DFT results

When Gd-for-Hf substitution at the (110)-plane 180° ferroelectric domain wall in o-phase (Pca2_1) HfO2 (tetragonal sense reversed at the wall, polar layers in step, q = -1, defect at (0, 0, 0) of the non-polar parent cell, 73 Å²/defect of wall, moving wall with O passing the cation plane) is calculated with HSE06 on r2SCAN+rVV10 geometries (remark: not checked against measurements; depends on the cell's width; uncorrected for its images' field, which can attract the wall), the overall migration barrier of the domain wall past the defect in the easier direction is 0.404 eV and the highest overall energy barrier for domain-wall motion past the defect in the harder direction is 0.462 eV.